Simulation summary

* YLuZn2P2O2 (space group P2/m): vdW-DF2 (remark: doubtful: it includes the strain energy of another functional's geometry) ΔH_mix relative to LuZnPO (R-3m) and YZnPO (R-3m) -0.142 meV/atom